compound & symmetry & system & method & remark & result \\
\hline
Bi1 K1 O2(110) slab & #15 & - & r2SCAN+rVV10 & - & E_surf 0.42 J m⁻² \\
ordered InSe0.5S0.5 & #160 & donors: 5, acceptors: 5, bias: 0.3 & HSE06 with spin-orbit coupling, on the junction's k-mesh & - & computed band gap of the junction material with spin-orbit coupling 1.56 eV \\
O31 Ti16 & #8 & - & r2SCAN+U & - & shear modulus of elasticity 96 GPa; modulus of elasticity in tension 247 GPa \\
ordered LaIn0.5Ga0.5O3 & #14 & wavelength: 193, thickness: 2000, diameter: 50, bias: 3, gap: HSE06, bands: semilocal & AMSET (on r2SCAN's bands) & - & photodiode electron mobility μ_n 57.6 cm²/(V s); photodiode hole mobility μ_h 3.7 cm²/(V s) \\
Ba1 Li1 Se3 Y1 & #63 & - & r2SCAN+rVV10 & - & shear modulus of elasticity 27 GPa; modulus of elasticity in tension 68 GPa \\
Al1 As2 Cl1 K2 Zn1 & #119 & - & r2SCANh & - & computed minimum vertical gap between the valence and conduction bands 1.77 eV; D_calc 3.35 g/cm3; energy above the convex hull of competing phases 35 meV atom⁻¹ \\
In2 S2 Se1 & #164 & - & r2SCAN+rVV10 & - & formation enthalpy -0.70 eV/atom \\
Li1 Mg1 N6 Zr4 & #47 & - & phonons alone in r2SCAN, at 300 K & - & electron λ_mfp (300 K, r2SCAN) 8.4 nm \\
NSOF7 & P1 & - & the Bethe-Salpeter equation for an X-ray absorption spectrum (on r2SCAN's bands) & - & BSE absorption cross-section at the first N K-edge peak 8.15 Mb \\
Ni2Pd3 & I4/mmm & - & DFT-r2SCAN & - & average volume per atom 13.3 Å³ per atom \\
In1 Rb2 Se4 Tl1 & #121 & - & DFT-r2SCAN & - & D_calc 5.34 g/cm3; energy above the convex hull of competing phases 10 meV atom⁻¹; cohesive energy of the solid 2.97 eV/atom \\
NiInCr4S8 & F-43m & - & Boltzmann equation in r2SCAN & without scattering by spins & lattice thermal conductivity anisotropy ratio κ_max/κ_min at 300 K (BTE, r2SCAN) 1.00; minimum principal component of κ_ph(300 K) from the BTE at the r²SCAN level 10.96 W m-1 K-1; average κ_L (r2SCAN, 300 K) 11.0 W m-1 K-1 \\
monoclinic iron(III) niobate & #13 & - & r2SCAN+U & - & lowest optic-mode frequency ω_opt,min 136 cm^-1 \\
C-type lanthanum oxide(110) slab & - & - & DFT-r2SCAN & - & E_surf 0.92 J m⁻² \\
Ge1 Te4 Zn2 & #82 & temperature: 300 & Boltzmann equation in r2SCAN+rVV10 & - & isotropic average of the lattice thermal conductivity tensor at 300 K (Boltzmann transport, r2SCAN meta-GGA) 5.02 W m-1 K-1; minimum principal component of κ_ph(300 K) from the BTE at the r²SCAN level 3.76 W m-1 K-1; lattice thermal conductivity anisotropy ratio κ_max/κ_min at 300 K (BTE, r2SCAN) 1.51; mean relative spectral width of the phonon modes at 300 K from Boltzmann transport theory at the r²SCAN level 1.04 %; proportion of κ_L due to wave-like phonon tunnelling at 300 K (Boltzmann equation, r2SCAN) 0.94 % \\
Mg3 Mo3 N10 W2(111) slab & #63 & - & DFT-r2SCAN & - & E_surf 1.69 J m⁻² \\